crystal	symmetry	case	theory	PBEsol rms displacement of H along one axis at 298 K [angstrom]
Ti2Na2As2H	I4/mmm, no. 139	element: H	PBEsol, harmonic	0.157
VHfH3	P4/nmm, no. 129	element: H	PBEsol, harmonic	0.130